Calculations on Zr₄V₃Fe₃W₂ [No. 166] with PBEsol+DMFT yield a largest long-lived d-shell local moment in the paramagnetic state of 0.854 Bohr magnetons, an instantaneous d-shell moment (maximum over sites) of 2.001 Bohr magnetons and a m*/m_band of 1.588.

Calculations on a Ni dopant on an Al site (Ni_Al) in MoSi2-type Au₂Al (1-in-9 replacement) with PBEsol+DMFT yield a largest long-lived d-shell local moment in the paramagnetic state of 0.315 Bohr magnetons and an instantaneous d-shell moment (maximum over sites) of 0.971 Bohr magnetons.